DFT results

Within HSE03, hexagonal Zr2Te (space group P63/mmc, no. 194) (fixed Ti2Te cell) is found to have a theoretical energy gap of 0.00 eV. Cr5NiSe8 (space group P2/m) (on the lattice of Cr5NiS8) was studied in r²SCAN (remark: doubtful), where its theoretical energy gap equals 0.00 eV. Within GGA-PBEsol, HfZrCo2Ni2Zn2 (space group P-4m2) is found to have a theoretical energy gap of 0.00 eV. Within HISS, rhombohedral BaCu2Si (space group R3m, no. 160) is found to have a theoretical energy gap of 0.00 eV. Within RS-DDH, monoclinic Cd2Sn3O8 (space group C2/m, no. 12) is found to have a theoretical energy gap of 3.37 eV. When unstrained MoN (hexagonal, ordered, P63mc) is measured, the band gap is 0 eV (a metal, no gap). NiAs-type molybdenum mononitride (+3.6% [11-20]/[1-100] shear strain) was studied in MS2, where its theoretical energy gap equals 0.00 eV. Within HSE12s, Hf3NbO8 (space group Cmmm) (+2% uniaxial strain along [001]) (remark: doubtful: a missing or small moment may come from starting with too little spin, or none) is found to have a theoretical energy gap of 0.00 eV. rhombohedral Pb4CdS2Se3 (space group R3m, no. 160) (pressurized to 8 GPa) was studied in DFT-LDA (remark: doubtful: the gap is so narrow that the bands may be crossed or inverted), where its theoretical energy gap equals 0.11 eV. Within HSE, tetragonal Rh2AgGe (space group P4/mmm, no. 123) (ordered P4/mmm structure with 67% unlike-atom pairs) is found to have a theoretical energy gap of 0.00 eV. Within r²SCAN, orthorhombic In3GaAs2Sb2 (space group Pmm2, no. 25) (+1% axial strain along [010] at fixed cross-section) is found to have a theoretical energy gap of 0.00 eV. Within revTPSS, TaMo2W3Al2 (space group C2) is found to have a theoretical energy gap of 0.00 eV. Within GW (G₀W₀@PBE), trigonal ScGaAl2O6 (space group P-3m1, no. 164) (+3% axial strain along [0001] at fixed cross-section) is found to have a theoretical energy gap of 5.25 eV. As measured, unstrained CdTe (F-43m) has a band gap of 1.56 eV (0 K). Within GGA-PBEsol, rock-salt CdTe (space group Fm-3m) (-0.75% biaxial strain in the (111) plane) is found to have a theoretical energy gap of 0.00 eV. Within MN12-SX, trigonal MgZnMo2As4 (space group P-3m1, no. 164) is found to have a theoretical energy gap of 0.00 eV. monoclinic RhAg3Cu4 (space group P2/m, no. 10) ((001) biaxial strain, ε_∥ = +2.4%, ε_⊥ = 0) was studied in HSE, where its theoretical energy gap equals 0.00 eV. Within GGA-PBEsol, rhombohedral NaBrF2 (space group R-3m, no. 166) (pressurized to 10 GPa) is found to have a theoretical energy gap of 0.71 eV. trigonal Zn4STe3 (space group P3m1, no. 156) was studied in CAM-B3LYP, where its theoretical energy gap equals 3.91 eV. Within DSH, tetragonal Zr2N2O (space group I4/mmm, no. 139) ((100) biaxial strain, ε_∥ = +3%, ε_⊥ = 0) is found to have a theoretical energy gap of 3.38 eV. Within optB88-vdW, tetragonal MgHfYAg (space group P4mm, no. 99) (fixed MgHfZrAg cell) is found to have a theoretical energy gap of 0.00 eV. Within HSE, tetragonal SrAg2S2 (space group I41/amd, no. 141) (+1.5% axial strain along [100] at fixed cross-section) is found to have a theoretical energy gap of 3.14 eV. Within HSE, brownmillerite Sr2In2O5 is found to have a theoretical energy gap of 2.30 eV. tetragonal LiLaRu2O6 (space group P4/mmm, no. 123) was studied in r²SCAN, where its theoretical energy gap equals 0.00 eV. Within HSEsol, tetragonal Ti2Ni4CdGa (space group P4/mmm, no. 123) (fixed Ti2Ni4InGa cell) (remark: doubtful: it relaxed to a cell whose proportions differ from the given one's by over 8%) is found to have a theoretical energy gap of 0.00 eV. tetragonal Ga5Al2Sb7 (space group I-4m2, no. 119) (-1.2% uniaxial strain parallel to [001]) was studied in r²SCAN-L, where its theoretical energy gap equals 0.58 eV. Within OFR2, monoclinic HfPd2CoSi4 (space group Pm, no. 6) is found to have a theoretical energy gap of 0.00 eV. trigonal K2MgCoH6 (space group P-3m1, no. 164) was studied in GGA-PBEsol, where its theoretical energy gap equals 0.00 eV. rhombohedral Ag2IrI6 (space group R-3, no. 148) was studied in rVV10, where its theoretical energy gap equals 0.00 eV. Within GGA-PBEsol, monoclinic BaNaBiS3 (space group P21/m, no. 11) is found to have a theoretical energy gap of 1.13 eV. Within GGA-PBEsol, orthorhombic Au5Co (space group Cmmm, no. 65) (ISPIN = 1) is found to have a theoretical energy gap of 0.00 eV. trigonal MgCdSe2 (space group P3m1, no. 156) was studied in PBEsol+D3(BJ), where its theoretical energy gap equals 1.39 eV. Within evGW0@r²SCAN, rhombohedral YGaN2 (space group R-3m, no. 166) is found to have a theoretical energy gap of 2.22 eV. Within GW (G₀W₀@HSE06), monoclinic Pb2SrCaS4 (space group P2/m, no. 10) is found to have a theoretical energy gap of 2.71 eV.